Computed values

amorphous GaZnO_x (Ga/Zn = 2/1), O atom (bonded to 2 Ga and 1 Zn; 2.69 Å from the defect) at an O vacancy (charge 0; the missing O was bonded to 2 Ga and 1 Zn; nearest metals Ga at 1.4 Å, Zn at 1.7 Å, Ga at 1.8 Å, Zn at 3.3 Å and Ga at 3.5 Å); DFT-r2SCAN (remark: such values missed their lab check; a learned potential made the glass); quadrupole coupling C_Q of ¹⁷O: 5.06 MHz; field-gradient asymmetry η: 0.36